| Formula | Space group | System | Functional | Remark | Result |
|---|---|---|---|---|---|
| F$_{6}$NiSr | R-3m | $\mathrm{V_{F}}$ center | HSE06 hybrid DFT | - | transition level above valence band (+1/0) 1.03 eV; transition level below conduction band (+1/0) 2.91 eV |
| Ca$_{3}$LiO$_{6}$Os | R-3c | (11-20) face, top layer Ca$_{2}$O$_{2}$, then Ca | r2SCAN meta-GGA | - | surface energy 1.12 J/m2 |
| PdSbU | P6$_{3}$/mmc | (10-12) face, top layer PdSb, then 2 U | r2SCAN meta-GGA | - | tensile surface stress averaged over directions 0.9 N/m |
| NiNb3S6 | P6322 | (0001) surface, ending in half a plane of Ni over 3 S | r2SCAN meta-GGA | - | tensile surface stress averaged over directions -0.2 N/m |
| LaRh3 | R-3m | (0001) surface, ending in La over 3 Rh | r2SCAN meta-GGA | - | work function 1.84 eV |
| SrSeO3 | P21/c | Sr vacancy, in the growth that favours it most | r2SCAN+rVV10 with HSE06 band edges | - | formation energy with Fermi level in mid gap 0.12 eV |
| AlF$_{5}$Mg | Immm | (010) face, top layer F, then MgAlF$_{3}$, from the bulk band edges | HSE06 hybrid DFT | - | ionization energy 11.06 eV |
| CdSiSb2 | I-42d | Li on Cd's site | r2SCAN+rVV10 with HSE06 band edges | - | transition level above valence band (0/-1) 0.01 eV; transition level below conduction band (0/-1) 0.93 eV |
| AgAlTe$_{4}$Zn$_{2}$ | I-42m | $\mathrm{V_{Zn}}$ center, in the growth that favours it most | r2SCAN+rVV10 with HSE06 band edges | - | formation energy with Fermi level at valence band top (charge +2) 2.51 eV; formation energy with Fermi level at valence band top (charge 0) 1.77 eV; formation energy with Fermi level at valence band top (charge -1) 1.88 eV; formation energy with Fermi level at valence band top (charge -2) 2.31 eV |
| orthorhombic yttrium orthoaluminate | - | $\mathrm{O_{i}}$ center | r2SCAN with HSE06 band edges | further charges may be stable | unpaired electrons (charge +1) 1; unpaired electrons (charge 0) 0.00; unpaired electrons (charge -2) 0.00 |
| 2H-aluminum nitride | - | $\mathrm{Ge_{Al}}$–$\mathrm{Si_{Al}}$ complex | HSE06 hybrid DFT | - | metastable transition level above valence band (-1/-2) 5.32 eV; metastable transition level below conduction band (-1/-2) 0.27 eV |
| scandium(III) sulfide | Fddd | $\mathrm{Zn_{Sc}}$ center, site 16g at 0.12 0.12 0.04, in the growth that favours it most | r2SCAN with HSE06 band edges | further charges may be stable | formation energy with Fermi level in mid gap 1.16 eV |
| Cu2MgSnS4 | I-42m | Sn on Mg's site, in the growth that favours it most | r2SCAN with HSE06 band edges | further charges may be stable | formation energy with Fermi level in mid gap 0.99 eV |
| F$_{6}$MnSn | R-3 | (0001) face, top layer a half layer of Mn, then 3 F, from the bulk band edges | r2SCAN+U | - | ionization energy 8.35 eV |
| HZO | Pc | $\mathrm{La_{Zr}}$–$\mathrm{W_{Hf}}$ complex, an ordered alloy | r2SCAN meta-GGA | some electrons of La_Zr–W_Hf(-4) may be the host's own | transition level above valence band (-3/-4) 4.34 eV |
| HfO$_{6}$PtSr$_{2}$ | P2$_{1}$/c | (010) face, top layer 2 O, then Sr$_{2}$PtHfO$_{2}$, from the bulk band edges | HSE06 hybrid DFT | - | electron affinity 2.89 eV |